formula, case, theory, remark, result
Langmuir–Hinshelwood step IrCl3* + Si(CH3)3* → IrCl2* + SiCl(CH3)3* on Ir(111), -, harmonic transition-state theory on RPBE//rev-vdW-DF2, -, "200 °C forward rate constant per site at unit coverages, log10(k/s⁻¹) -4.4; 300 °C forward rate constant per site at unit coverages, log10(k/s⁻¹) -1.3; 400 °C forward rate constant per site at unit coverages, log10(k/s⁻¹) 0.8"
dissociation of adsorbed Si2H6 into 2 adsorbed SiH3 on Rh(111) at a Cl precoverage of 6.0 nm⁻², supercell area of 1.01 nm², rev-vdW-DF2, not checked against measurements; it may split as it lands; a bond is so stretched that an adsorbate may be little more than its pieces; an adsorbed state may be short-lived, ΔrE for separately adsorbed species -3.26 eV